DFT results

Calculations on ZnAl2SnO6 (space group R3) (R3 order with 77% unlike pairs) with rigid-ion Morse (force field) yield a volume of 10 Å3/atom.
With HSE06 hybrid DFT, we obtain for Hg1 Mg5 Se4 Te2 (space group #156) a calculated band-gap energy of 1.4 eV.
Calculations on MnBiNO (space group P4/nmm) (at 12 GPa) with DFT (PBEsol) yield a calculated band-gap energy of 0.0 eV.
Calculations on Nb1 Ti1 Zn4 (space group #216) ((001)-plane biaxial strain: -1.5%) with DFT-LDA yield an electronic density of states near the Fermi level (within about 0.2 eV) of 1.115 states/eV per atom.
Calculations on Al8 Cu4 Zr1 (space group #139) with r2SCAN-L yield an electronic density of states near the Fermi level (within about 0.4 eV) of 0.334 states/eV per atom.
Calculations on In1 Mg2 Na1 Se4 (space group #121) with PET-MAD-S 1.6+D3(BJ) (machine-learned potential) yield a volume of 28 Å3/atom.
With DFT-LDA, we obtain for Hf1 S3 Se1 Ti1 (space group #8) (+3.6% [001]/[010] shear strain) (remark: doubtful: the gap is so narrow that the bands may be crossed or inverted) a calculated Eg^dir of 0.192 eV.
Calculations on trirutile Ta2VO6 (+3% biaxial strain parallel to (001), zero out-of-plane strain) with DFT (PBEsol) (remark: not the ground state) yield a net spin moment of 0.3 μ_B/atom.
With DFT (PBEsol), we obtain for PbGe3Se2Te2 (space group Fmm2) a calculated band-gap energy of 0.2 eV.
Calculations on filled β-cristobalite-type CsTaN2 (space group Fd-3m) with DFT-LDA yield a VRH shear modulus G of 31.85 GPa, a Young's modulus (Voigt–Reuss–Hill average) of 87.46 GPa, a stiffness matrix element C11 of 141.7 GPa, a stiffness matrix element C12 of 101.3 GPa and a stiffness matrix element C44 of 43.23 GPa.
Calculations on Cs2 F6 La1 Na1 (space group #87) (at the lattice parameters of Rb2NaLaF6) with TASK (remark: doubtful) yield a hole eff. mass (directional harmonic avg.) of 5.282 m0.
Calculations on Ag1 Al15 Ni2 Ti3 (space group #8) with GAM yield a calculated band-gap energy of 0.0 eV.
Calculations on Hf1 Lu2 N2 S2 (space group #139) with r2SCAN meta-GGA yield a hole eff. mass (directional harmonic avg.) of 0.365 m0.
With DFT (PBEsol), we obtain for Ag1 Cu3 In5 (space group #119) a volume of 20 Å3/atom.
With PET-OMat-S (machine-learned potential), we obtain for Ni1 Sb4 Te7 (space group #164) (remark: doubtful: it includes the strain energy of another functional's geometry) an E_form of -0.1 eV atom⁻¹.
With r2SCAN meta-GGA, we obtain for Cu3 Mo3 Rh2 (space group #155) a calculated density of 10.24 g/cc, an average nearest-neighbor distance ⟨dNN⟩ of 2.520 Å, a lattice parameter along the a axis of 7.184 Å, a length of lattice vector c of 7.447 Å and a ⟨dNN⟩ (Rh site, 12-fold coordination) of 2.717 Å.